Simulation summary

Na2Li2MoO4 (C2/m)
functional: optB88-vdW
density of electronic states g(E) within roughly 0.2 eV on either side of the Fermi level: 0.373 states/eV per atom
spin polarisation in the vicinity of the Fermi level: 97.45 %
largest atomic spin magnetic moment: 1.551 μ_B

CoNi₂Se₄ (C2/m), +1% isotropic strain within the (010) plane
functional: DFT (PBEsol)
density of electronic states g(E) within roughly 0.2 eV on either side of the Fermi level: 0.638 states/eV per atom
total energy per atom referenced to zero strain: 1.503 meV per atom
half-trace of the in-plane stress tensor (compression negative): 1.587 GPa

Hf3PdCoPtAl3 (P-6)
functional: DFT-LDA
density of electronic states g(E) within roughly 0.2 eV on either side of the Fermi level: 0.473 states/eV per atom

Fe2Pd3Pt2Ni (Amm2), -4.5% uniaxial strain along [010]
functional: PBEsol+SOC
density of electronic states g(E) within roughly 0.2 eV on either side of the Fermi level: 0.969 states/eV per atom
largest atomic spin magnetic moment: 2.869 μ_B
maximum on-site orbital magnetic moment (absolute value): 0.069 μ_B

CaRuSi₃ (Cmmm)
functional: HSE06 hybrid DFT
density of electronic states g(E) within roughly 0.2 eV on either side of the Fermi level: 0.359 states/eV per atom

MnCoZn2 (I4/mmm), at 9 GPa
functional: DFT (PBEsol)
density of electronic states g(E) within roughly 0.2 eV on either side of the Fermi level: 0.568 states/eV per atom
avg. Fermi velocity v_F: 4.260 10⁵ m/s
spin polarisation in the vicinity of the Fermi level: -37.34 %
largest atomic spin magnetic moment: 3.075 μ_B
magnetocrystalline anisotropy energy density (positive for an easy axis): 1.269 MJ/m³
orbital part of the moment on the most strongly magnetic element: 0.015 μ_B

In₂BSbAs₂ (Imm2), uniaxial strain ε = +1% along [100]
functional: r2SCAN meta-GGA
density of electronic states g(E) within roughly 0.2 eV on either side of the Fermi level: 0.104 states/eV per atom
total energy per atom referenced to zero strain: 0.531 meV per atom
tension-positive uniaxial stress: 0.770 GPa

WMoRuNi (Pmm2), +0.8% uniaxial strain along [010]
functional: DFT-LDA
density of electronic states g(E) within roughly 0.2 eV on either side of the Fermi level: 0.975 states/eV per atom
avg. Fermi velocity v_F: 3.455 10⁵ m/s

MnFe₂PtPd₂ (C2/m)
functional: r2SCAN meta-GGA
density of electronic states g(E) within roughly 0.2 eV on either side of the Fermi level: 0.580 states/eV per atom
spin polarisation in the vicinity of the Fermi level: -58.14 %
largest atomic spin magnetic moment: 4.039 μ_B

LaPtAuAl₂ (P4/nmm), at the lattice parameters of LaPtAuGa₂
functional: r2SCAN meta-GGA
density of electronic states g(E) within roughly 0.2 eV on either side of the Fermi level: 0.566 states/eV per atom

Ta₂Au₃ (I4/mmm), uniaxial strain ε = +2% along [100]
functional: AM05
density of electronic states g(E) within roughly 0.2 eV on either side of the Fermi level: 0.623 states/eV per atom

Zr₄NiPtGe₂Si₂ (Cm)
functional: r2SCAN meta-GGA
density of electronic states g(E) within roughly 0.2 eV on either side of the Fermi level: 0.462 states/eV per atom